Computed values

At the DFT (PBEsol) level, the (1 0 0) surface of tetragonal Zn2BaSb2 [P4/nmm] (thickness t = 12.6 Å) (remark: doubtful) shows an electronic density of states near the Fermi level (within about 0.2 eV) of 0.380 states/eV per atom.
At the r2SCAN meta-GGA level, the (1 1 0) surface of tetragonal NiCo2Fe [P4mm] (thickness t = 7.0 Å) shows an electronic density of states near the Fermi level (within about 0.2 eV) of 0.815 states/eV per atom, a near-E_F spin polarization of -65.14 % and a largest on-site spin moment of 3.100 Bohr magnetons.